DFT results

compound; symmetry; system; functional; remark; result
Rb3CoH6; Fm-3m; -; DFT-PBEsol; without LO-TO splitting; ω_max(Γ) 1837 cm-1
Mg4La2PdAu; Amm2; Cu(Au), 1 out of 4; DFT-HSE06; doubtful: it includes the strain energy of another functional's geometry; energy of substitution 1.37 eV
TiPtAu; I4mm; (110) surface, 9.4 Å film; r2SCAN+SOC; doubtful: it includes the strain energy of another functional's geometry; specific surface energy 1.54 J/m²
ScCuGe; P-62m; -; DFT-r2SCAN; -; DOS near EF (about ±0.2 eV) 0.152 states/eV per atom
HfAgZn; P-62m; Ag(Hf)[0], 27-atom supercell, referenced to the pure elements; DFT-HSE06; doubtful: it includes the strain energy of another functional's geometry; formation energy E_f 0.62 eV
Mn2ZrGe2; I4/mmm; (100) surface, slab thickness = 7.5 Å; DFT (LDA); doubtful: it includes the strain energy of another functional's geometry; specific surface energy 2.69 J/m²
ordered GaP0.4As0.4Sb0.2; C2; Si(Ga) (next to 2 As and 2 P), 1 out of 15; DFT-PBEsol; -; "calculated max. energy gap near EF 0.704 eV; calculated energy separation between the highest filled and lowest empty states 0.000 eV"
zircon-type holmium orthovanadate; -; (100) surface, slab thickness = 3.6 Å; DFT-PBEsol; -; largest local magnetic moment (spin contribution) 3.851 μB
ZrMnPt2; I4/mmm; (100) surface, 10.0 Å film; DFT-HSE06; -; total magnetic moment per atom 1.08 μB/atom
Ti2Nb5Mo; I4/mmm; Ta(Nb) (8-fold site), with 20% tantalum; DFT-PBEsol; -; DOS near EF (about ±0.4 eV) 1.472 states/eV per atom
In6Al2As7Sb; P3m1; Ge substituting for As (site 4 of 7), 14.3% Ge; DFT-HSE06; -; calculated energy separation between the highest filled and lowest empty states 0.000 eV
ilmenite-type magnesium titanate; -; Sr(Mg), 1 out of 14; PBEsol+DMFT; -; "largest screened d-shell local moment in the paramagnetic phase 0.042 μB; max. instantaneous d moment 1.171 μB"
TaWN; P31m; (10-10) surface, slab thickness = 4.5 Å; DFT-PBEsol; -; DOS near EF (about ±0.2 eV) 1.028 states/eV per atom
Hf2ZrN2O3; Amm2; -; MACE-MPA-0+D3(BJ) (machine-learned potential); -; atomic volume 14.1 Å³/atom
Nb2WMo8; C2/m; -; r2SCAN+SOC; -; DOS near EF (about ±0.4 eV) 0.494 states/eV per atom
Ti3MnRh2; P4/mmm; Ti(Mn)[0], 24-atom supercell, referenced to the pure elements; r2SCAN+rVV10; -; formation energy E_f 1.10 eV
Hf2Ru6C; Fm-3m; N(C), 1 out of 4; TASK; -; DOS near EF (about ±0.4 eV) 0.835 states/eV per atom
CsRbAuP; Ama2; (010) surface, slab thickness = 19.0 Å; HISS; -; ionization potential (IP) 1.92 eV
MnFe2PtNi12; I4/mmm; neutral N interstitial, 32-atom cell; DFT-HSE06; -; "net μ_spin per cell 40.37 μB; largest local magnetic moment (spin contribution) 3.964 μB"
Ag2CuIn4; C2/m; (100) surface, slab thickness = 11.9 Å; HSE03; -; DOS near EF (about ±0.2 eV) 0.313 states/eV per atom
RuCo2Rh6; Immm; -; PBEsol+DMFT; -; "largest screened d-shell local moment in the paramagnetic phase 0.545 μB; max. instantaneous d moment 1.634 μB; mass enhancement m*/m 1.435"
V5Cr4; I4/mmm; (110) surface, slab thickness = 18.4 Å; DFT-HSE06; -; workfunction 5.00 eV
SrNiSi2; R3m; (11-20) surface, slab thickness = 3.9 Å; DFT-PBEsol; -; DOS near EF (about ±0.2 eV) 0.682 states/eV per atom
Ta5Nb5C2N3; P3m1; -; rMGGAC; -; DOS near EF (about ±0.4 eV) 0.384 states/eV per atom
SrCu2As2; -; (100) thin film, slab thickness of about 11 Å, indexed in the ordered cell, Cu atoms nearest the surface replaced with Pd; TASK; -; workfunction 3.71 eV
Pt2NiCu3; C2/m; -; DFT-PBEsol; -; E_form -0.11 eV/atom
GaSiO3; P-31m; (11-20) surface, slab thickness = 4.7 Å; HSEsol; doubtful: the cells may differ in a second way, such as a distortion that only some of them made, so their differences needn't come from the stated change; calculated minimum vertical band gap 4.745 eV
LaRhSn2; Cmcm; -; DFT-HSE06; doubtful: it includes the strain energy of another functional's geometry; E_form -0.94 eV/atom
TmHg; Pm-3m; (110) surface, 5.2 Å film; SevenNet-0 (machine-learned potential); -; specific surface energy 0.72 J/m²
BeSiSb2; I-42d; (110) surface, slab thickness = 10.2 Å; DFT-HSE06; -; ionization potential (IP) 5.11 eV
BaGa3Al; I4mm; (100) surface, slab thickness = 9.1 Å; DFT-PBEsol; -; workfunction 3.59 eV
Ba3Au2Zn2P4; P-3m1; Ga substituting for Zn, 1 in 8; optPBE-vdW; doubtful: it includes the strain energy of another functional's geometry; energy of substitution 0.41 eV